Formula & Space group & Theory & Result \\
\hline
Ca2Pd2Ga3 & C2/m & r2SCAN & interband ε2 (0.5 eV) 63; interband ε2 (0.75 eV) 46; interband ε2 (1 eV) 29; interband ε2 (1.25 eV) 21; interband ε2 (1.5 eV) 19; interband ε2 (2 eV) 16 \\
orthorhombic Nb2Co2In & Cmmm, No. 65 & r2SCAN & mean spins with what they induce (Co) 0.82 μB \\
Ca2AlRuO6 & C2/m & r2SCAN shifted to the HSE06 gap & refractive index at long wavelengths 2.36; electronic permittivity 5.56; refractive index at 589 nm 2.62; birefringence at long wavelengths 0.010; birefringence at 589 nm 0.047; onset of direct absorption at 1 per μm 2.54 eV \\
V8Mn2Co & C2/m & r2SCAN & volume 12.3 Å³/atom \\